Calculated properties

Compound	Space group	Case	Method	Result
Bi2 Sb1 Te4	Imma, No. 74	-	hybrid DFT (HSE06)	density of states within about 0.4 eV of the Fermi energy 0.332 states/eV per atom; mixing enthalpy with respect to Cmmm Bi<sub>3</sub>Te<sub>4</sub> and Cmmm Sb<sub>3</sub>Te<sub>4</sub> -1.498 meV per atom
Ta5Si3	Fmmm	Cu substituting for Si (10-fold site), 1 in 12	HSE03	density of states within about 0.4 eV of the Fermi energy 0.245 states/eV per atom
Fe1 Ni1 Te1	-	two-dimensional (2D) nanosheet	DFT (r2SCAN)	density of states within about 0.4 eV of the Fermi energy 0.612 states/eV per atom; spin polarization near the Fermi level -14.30 %; maximum local spin moment 2.963 μB
As4 Ca3 Cu2 Mn2	P-3m1, No. 164	-	DFT-LDA	density of states within about 0.4 eV of the Fermi energy 0.268 states/eV per atom; maximum local spin moment 4.165 μB
B4 Hf1 Y1	P-3m1, No. 164	Ti-on-Hf substitution, 1 out of 9	TM	density of states within about 0.4 eV of the Fermi energy 0.230 states/eV per atom
Sr2In2Al	C2/m	-	hybrid DFT (HSE06)	density of states within about 0.4 eV of the Fermi energy 0.388 states/eV per atom
C6 Cr23	Fm-3m, No. 225	-	HISS	density of states within about 0.4 eV of the Fermi energy 0.433 states/eV per atom
Co2FeSi	Fm-3m	Cd substituting for Fe, 1 in 8	DFT (PBEsol)	density of states within about 0.4 eV of the Fermi energy 0.943 states/eV per atom; spin polarization near the Fermi level -59.06 %; net spin magnetic moment per cell 38.56 μB; maximum local spin moment 2.791 μB